reaction SnCl2(CO)(g) + e⁻ → SnCl2⁺(g) + CO(g) + 2e⁻ by CCSD(T)//ωB97X-D3(BJ) (remark: not checked against measurements) → E_th (thermochemical, 0 K) 10.16 eV